triclinic OsRu₃GeSn₃ (space group #1); SCAN (remark: doubtful: it includes the strain energy of another functional's geometry); mixing energy relative to Ru₄GeSn₃ and Os₄GeSn₃ in the R3 structure: -6.519 meV/atom
triclinic Os₂Ru₂GeSn₃ (space group #1); SCAN (remark: doubtful: it includes the strain energy of another functional's geometry); mixing energy relative to Ru₄GeSn₃ and Os₄GeSn₃ in the R3 structure: -12.33 meV/atom